First-principles data

When an interstitial Cu atom in rhombohedral MoS2 is calculated with HSE, the nearest-neighbour distance d_NN of Cu (neighbour: S), charge +1 is 2.13 Å.

When Cu on Cd's site in wurtzite CdS (P63mc) is calculated with DD-RSH-CAM (remark: this charge state isn't settled), the nearest-neighbour distance d_NN of Cu (neighbour: S), charge +2 is 2.28 Å, the off-centre displacement of the Cu atom at charge +2 is 0.33 Å, the nearest-neighbour distance d_NN of Cu (neighbour: S), charge 0 is 2.35 Å, the off-centre displacement of the Cu atom at charge 0 is 0.03 Å, the nearest-neighbour distance d_NN of Cu (neighbour: S), charge -1 is 2.37 Å and the off-centre displacement of the Cu atom at charge -1 is 0.03 Å.